Computed values

BaAg<sub>2</sub>Ta<sub>2</sub>O<sub>7</sub> (I4/mmm, no. 139); DFT-r2SCAN; average Bader charge of Ag: 0.64 e; average Bader charge of Ba: 1.58 e; average Bader charge of Ta: 3.02 e; average Bader charge of O: -1.27 e
YScPdCu (Amm2, no. 38); DFT-r2SCAN; average Bader charge of Y: 1.58 e; average Bader charge of Sc: 1.52 e; average Bader charge of Pd: -1.76 e; average Bader charge of Cu: -1.34 e
KV2TeO8 (C2/m); DFT-r2SCAN; average Bader charge of K: 0.90 e; average Bader charge of V: 2.24 e; average Bader charge of Te: 3.14 e; average Bader charge of O: -1.07 e
MnGa<sub>2</sub>Br<sub>8</sub> (C2/m, no. 12); r2SCAN+U+rVV10; average Bader charge of Mn: 1.36 e; average Bader charge of Ga: 1.40 e; average Bader charge of Br: -0.52 e
La<sub>2</sub>Ni<sub>3</sub>AuSb<sub>4</sub> (P-4m2, no. 115); DFT-r2SCAN; average Bader charge of La: 1.56 e; average Bader charge of Ni: -0.37 e; average Bader charge of Au: -0.84 e; average Bader charge of Sb: -0.29 e
La<sub>3</sub>Pt<sub>5</sub>Al<sub>6</sub> (Pmmn, no. 59); DFT-r2SCAN; average Bader charge of La: 1.51 e; average Bader charge of Pt: -2.81 e; average Bader charge of Al: 1.59 e
LaVB<sub>4</sub> (P6/mmm, no. 191); DFT-r2SCAN; average Bader charge of La: 1.00 e; average Bader charge of V: 1.40 e; average Bader charge of B: -0.60 e
K(HF)(H2PO4) (P21/c); DFT-r2SCAN; average Bader charge of K: 0.91 e; average Bader charge of H: 0.69 e; average Bader charge of P: 3.88 e; average Bader charge of O: -1.51 e; average Bader charge of F: -0.80 e
Sc<sub>5</sub>TiAl<sub>3</sub> (P6<sub>3</sub>/mcm, no. 193); DFT-r2SCAN; average Bader charge of Sc: 1.25 e; average Bader charge of Ti: 0.40 e; average Bader charge of Al: -2.21 e
Co2TaGa (P63/mmc); DFT-r2SCAN; average Bader charge of Co: -0.67 e; average Bader charge of Ta: 1.27 e; average Bader charge of Ga: 0.06 e
Au<sub>5</sub>Al<sub>2</sub>Bi (Immm, no. 71); DFT-r2SCAN; average Bader charge of Au: -0.91 e; average Bader charge of Al: 1.99 e; average Bader charge of Bi: 0.57 e
Ba<sub>3</sub>Pa<sub>2</sub>As<sub>2</sub>O<sub>5</sub> (I4/mmm, no. 139); DFT-r2SCAN; average Bader charge of Ba: 1.42 e; average Bader charge of Pa: 2.72 e; average Bader charge of As: -1.61 e; average Bader charge of O: -1.30 e
GdTeCl (P4/nmm, no. 129); r2SCAN+rVV10; average Bader charge of Gd: 1.87 e; average Bader charge of Te: -1.10 e; average Bader charge of Cl: -0.77 e
RbK2PaF8 (#119); DFT-r2SCAN; average Bader charge of Rb: 0.91 e; average Bader charge of K: 0.91 e; average Bader charge of Pa: 3.29 e; average Bader charge of F: -0.75 e
CaMg<sub>4</sub>V<sub>3</sub>O<sub>12</sub> (Cc, no. 9); r2SCAN+U; average Bader charge of Ca: 1.59 e; average Bader charge of Mg: 1.77 e; average Bader charge of V: 2.24 e; average Bader charge of O: -1.28 e
Sr<sub>3</sub>CaIr (C2/c, no. 15); r2SCAN+rVV10; average Bader charge of Sr: 0.77 e; average Bader charge of Ca: 0.62 e; average Bader charge of Ir: -2.94 e